Al5GaP5N [No. 8] | PET-OMat-S (machine-learned potential) | E_form: -0.58 eV atom⁻¹
SnAuNd [No. 186] | DFT-PBEsol | E_form: -0.83 eV atom⁻¹
WZrGe2Si2 [No. 38] | DFT-r2SCAN | E_form: -0.15 eV atom⁻¹
InSc2Y2N5 [No. 160] | DFT (LDA) (remark: doubtful: it includes the strain energy of another functional's geometry) | E_form: -1.72 eV atom⁻¹
Al2MgO4 spinel | PBEsol+D3(BJ) (remark: doubtful: it includes the strain energy of another functional's geometry) | E_form: -3.08 eV atom⁻¹ [observed: formation enthalpy -552.6 kcal/mol (spinel, 298.15 K, equilibrium)]
In2NSb [No. 160] | PET-MAD-S 1.6 (machine-learned potential) | E_form: 0.19 eV atom⁻¹
TiSiS4 [No. 115] | r2SCAN+rVV10 | E_form: -1.02 eV atom⁻¹
Pb6SSe2Te3 [C2] | LAK (remark: doubtful: it includes the strain energy of another functional's geometry) | E_form: -0.58 eV atom⁻¹
HfMoSe2Te2 [P-6m2] | rev-vdW-DF2 | E_form: -0.71 eV atom⁻¹
CoPtRuMn [No. 99] | DFT-PBE (remark: not the ground state) | E_form: 0.00 eV atom⁻¹
MgO | DFT-PBEsol | E_form: -2.79 eV atom⁻¹ [observed: formation enthalpy -602 kJ/mol (298 K)]
CoCdO2 [No. 47] | MS2 (remark: doubtful: it includes the strain energy of another functional's geometry) | E_form: -0.84 eV atom⁻¹
IrOTe [P3m1] | DFT (LDA) (remark: doubtful: it includes the strain energy of another functional's geometry) | E_form: -0.08 eV atom⁻¹
Ta3CaSr2O9 [No. 65] | DFT-PBE (remark: doubtful: it includes the strain energy of another functional's geometry) | E_form: -2.78 eV atom⁻¹
alpha-FeNaO2 | optB86b-vdW (remark: not the ground state; doubtful: it includes the strain energy of another functional's geometry) | E_form: -1.51 eV atom⁻¹ [observed: formation enthalpy -1.81 eV/atom (trigonal, 298 K)]
AgCoEu2 [No. 123] | PET-OMat-S (machine-learned potential) | E_form: -0.04 eV atom⁻¹